Computed values

We ran PBEsol on a neutral Zr vacancy defect in Ge2HfS2Zr in P4mm (24-site supercell, all Δμ = 0 relative to the elemental phases) (remark: doubtful: it includes the strain energy of another functional's geometry) and found that its formation energy E_f is 3.82 eV.
We ran MACE-MPA-0 (machine-learned potential) on Al4Ga3Tl in R-3m and found that its G_H is 9.23 GPa, its VRH Young's modulus is 26.02 GPa, its stiffness matrix element C11 is 61.29 GPa, its stiffness matrix element C12 is 39.98 GPa, its stiffness matrix element C13 is 41.73 GPa and its stiffness matrix element C33 is 59.35 GPa.
When rhombohedral AlBiO3 in R3c is calculated with PET-OMat-S (machine-learned potential), the stiffness matrix element C44 is 57.36 GPa.
When the Hf2N2O (101) surface in I4/mmm (7.4 Å thick) is calculated with TPSS, the VBM depth below vacuum is 4.95 eV.